Computed values

## NbVO5 [No. 129], -1% uniaxial strain along [001]
DFT-PBEsol results
calculated band gap: 1.6 eV

## Ni3Bi [I4/mmm]
DFT (LDA) results
calculated band gap: 0.0 eV

## silver thioarsenate (Ag3AsS4) [No. 31], +1% biaxial strain in the (100) plane
DFT-r2SCAN results
mean electron mass: 0.17 electron masses

## ordered Cs0.5K0.5CaAs [No. 99]
DFT (LDA) results
mean electron mass: 0.22 electron masses